formula & case & method & remark & ¹¹⁵In quadrupolar coupling constant C_Q [MHz] \\
\hline
amorphous InGaZnO4 & In atom (bonded to 6 O; 2.70 Å from the defect) at interstitial H (charge -1; as a hydroxyl; nearest metals Zn at 2.6 Å, Zn at 2.7 Å, In at 2.7 Å, In at 2.9 Å and Zn at 3.4 Å) & LAK on r²SCAN geometries & such values missed their lab check, which had only other elements; a learned potential made the glass; it may ionize in a larger cell; metals trap two of the electrons, and in HSE06 such forms are almost never as stable as charge +1 & -262 \\